Calculated properties

Crystal; Symmetry; Case; Functional; Remark; Result
YScZr6Cu4; #107; -; DFT-LDA; doubtful: it includes the strain energy of another functional's geometry; energy of formation -0.1 eV per atom
YCl3; #176; -; GW (G₀W₀@PBE); -; theoretical smallest direct gap 6.166 eV
Sc6WO12; R-3; +2% uniaxial strain along [1-100], other dimensions held; AM05; -; theoretical band gap 3.2 eV
MgHgZn3S5; Imm2; -; r2SCAN meta-GGA; -; mean electron mass 0.21 electron masses
ordered CaMg0.5Hg0.5Bi2; #119; -; MACE-MPA-0 (machine-learned potential); -; lowest optical phonon at the zone centre (negative if imaginary) 18.93 cm⁻¹
PdAgZnAl; #216; lattice fixed to that of PdAgZnIn; PET-OMat-S (machine-learned potential); -; bulk modulus 60 GPa
MoRhCo6; #123; -; OFR2; -; theoretical band gap 0.0 eV
K3Ag2AuAs2; #12; -1.2% equibiaxial strain in (001); PET-OMat-S (machine-learned potential); -; volume 29 Å³ per atom